Q: What does r²SCAN give for the point defect C_i^{×} in CSi3 [P3m1, #156] (36 atoms/cell)?
A: The DOS within ~0.4 eV of EF is 0.162 states/eV per atom.

Task: estimate the r²SCAN result for the (110) surface of InGaP2 [Pmn21] (10.7 Å film).
Answer: surface formation energy 1.07 J m-2